Computed values

Q: What does r2SCAN give for Sc substituting for Ti in TiTaSi4 (F222) (1 in 6)?
A: The a is 4.819 angstrom, the length of lattice vector b is 8.314 angstrom, the unit-cell parameter c is 8.598 angstrom, the average nearest-neighbor distance at the 14-coordinate dopant site is 2.871 angstrom and the atomic volume change ΔΩ/Ω_0 is 1.087 %.

Task: estimate the PBE result for an Y dopant on a Cu site (Y_Cu) in trigonal copper zinc oxide (CuZnO₂) (#156) (25% Y).
Answer: a 3.297 angstrom, unit-cell parameter c 5.475 angstrom, average nearest-neighbor distance at the 4-coordinate dopant site 2.150 angstrom and atomic volume change ΔΩ/Ω_0 6.565 %

Q: What does rVV10 give for a Sc dopant on a Mo site (Sc_Mo) in trigonal TaMoSe₃Te (#156) (1 in 4)?
A: The a is 3.525 angstrom, the unit-cell parameter c is 13.29 angstrom, the average nearest-neighbor distance at the 6-coordinate dopant site is 2.772 angstrom and the atomic volume change ΔΩ/Ω_0 is 2.017 %.

Q: What does PBE give for a Cd dopant on a Li site (Cd_Li) in rhombohedral LiGaAsI (#160) (25% Cd)?
A: The a is 4.246 angstrom, the average nearest-neighbor distance at the 4-coordinate dopant site is 2.848 angstrom and the atomic volume change ΔΩ/Ω_0 is 6.212 %.